Simulation summary

[HSE06+D3(BJ)] W2Zr2S7Se (space group P3m1): computed band gap = 0.00 eV